With r²SCAN+rVV10, we obtain for the reaction O-Co(C5H5)* + iPrOH → O-Co(OiPr)* + CpH (co-reactant's ligand exchange; following O-H* + CoCp2 → O-Co(C5H5)* + CpH; the grafted Co is bonded to one O and one OH of the surface) on α-cristobalite SiO2(101) with 4.9 Q3 silanols (single Si-OH) per nm² (periodic surface cell, 1.63 nm²) (remark: a second program differs on some of this step's energies; the reference surface isn't in its lowest form; the reference surface relaxed to a lower form) a new Co-O bond length in the product of 1.83 angstrom and a new H-O bond length in the product of 0.97 angstrom.